DFT results

- SnRhLa (10-10) surface (space group P-62m, no. 189), 12.8 Å thick layer: r²SCAN+SOC workfunction 2.66 eV
- Ba2Y2Bi2S (space group I4/mmm), (100) surface, 5.2 Å film: rev-vdW-DF2 workfunction 2.50 eV
- AlTaTi (10-10) surface (space group P6_3/mmc, no. 194), 11.8 Å thick layer: HSE12 workfunction 3.93 eV
- Pt2NbMg (110) surface (space group P4/mmm, no. 123), 8.1 Å thick layer: r²SCAN workfunction 4.51 eV
- AlYSi2 (10-11) surface (space group P-3m1, no. 164), 16.9 Å thick layer: vdW-DF2 workfunction 4.08 eV
- CuScY (110) surface (space group I4mm, no. 107), 7.0 Å thick layer: GGA-PBEsol workfunction 3.11 eV
- BiYLaTe (11-20) surface (space group R3m, no. 160), 6.7 Å thick layer: r²SCAN+SOC workfunction 3.19 eV
- Ag4CoSc5 (110) surface (space group P4/mmm, no. 123), 9.2 Å thick layer: r²SCAN+rVV10 workfunction 3.66 eV
- Pb2RuSrO6 (001) surface (space group P2_1/c, no. 14), 16.6 Å thick layer: vdW-DF-cx workfunction 3.85 eV
- IrFeTi2 (110) surface (space group Fm-3m, no. 225), 6.4 Å thick layer: r²SCAN+SOC (remark: doubtful) workfunction 4.44 eV
- AgScGe (10-10) surface (space group P-62m, no. 189), 13.8 Å thick layer: GGA-PBEsol workfunction 3.91 eV
- CsUAgSe3 (space group Cmcm), (110) surface, 8.1 Å film: GGA-PBEsol workfunction 3.77 eV
- Mg3Y2Au4 (space group P-3m1), (0001) surface, 9.5 Å film: GGA-PBEsol workfunction 3.61 eV
- YPo (space group Fm-3m), (001) surface, 12.5 Å film: r²SCAN workfunction 3.27 eV
- InLa2Ge (110) surface (space group Amm2, no. 38), 9.4 Å thick layer: SOGGA workfunction 3.24 eV
- HfGa2 (space group Cmmm), (100) surface, 7.9 Å film: GGA-PBEsol workfunction 4.28 eV
- SnInRh2, (100) film, around 9 Å thick, {110} surface in the parent cubic setting, substitutional Ga on the outermost In sites: vdW-DF3-opt1 workfunction 4.83 eV
- Sn3Ni2RhSc3, (10-10) film, ~13 Å thick, indexed on the ordered crystal's axes, outermost Sc replaced by Hf: r²SCAN workfunction 4.22 eV
- Al4GaAg2 (11-20) surface (space group R-3m, no. 166), 6.0 Å thick layer: r²SCAN workfunction 4.35 eV
- Al5NiCoRu3 (110) surface (space group P4mm, no. 99), 8.3 Å thick layer: HSE06 workfunction 4.81 eV
- CrThS3 (100) surface (space group Pnma, no. 62), 10.6 Å thick layer: GGA-PBEsol (remark: not the ground state) workfunction 4.43 eV
- Zr4CSb2As, (11-20) film, around 7 angstroms thick, outermost antimony swapped out for phosphorus: GGA-PBEsol workfunction 3.85 eV
- Cu6Pt (10-11) surface (space group R-3, no. 148), 12.9 Å thick layer: r²SCAN workfunction 4.43 eV
- Ga2I3 (110) surface (space group P2_1/c, no. 14), 10.2 Å thick layer: BEEF-vdW (remark: doubtful: a missing or small moment may come from starting with too little spin, or none) workfunction 5.14 eV
- YLa5Sb6 (010) surface (space group C2/m, no. 12), 6.8 Å thick layer: GGA-PBEsol workfunction 3.51 eV
- InCuY (10-10) surface (space group P-62m, no. 189), 19.3 Å thick layer: r²SCAN+D3(BJ)-ATM workfunction 3.35 eV
- Ir4RuY5 (110) surface (space group P4/mmm, no. 123), 9.6 Å thick layer: LDA workfunction 3.49 eV
- Li2CaAg2As2 (space group R-3m), (10-11) surface, 3.7 Å film: GGA-PBEsol workfunction 3.59 eV
- InZnLa2 (110) surface (space group P4/mmm, no. 123), 8.0 Å thick layer: GGA-PBEsol workfunction 3.23 eV
- Ga2ZnV, (100) film, around 9 angstroms thick, outermost vanadium swapped out for niobium: GGA-PBEsol workfunction 4.45 eV
- Zr3O, (11-20) film, around 11 angstroms thick, outermost zirconium swapped out for hafnium: GGA-PBEsol workfunction 3.49 eV
- Sc4PdNi2Zn (space group R-3m), (10-10) surface, 6.5 Å film: HSE06 workfunction 3.38 eV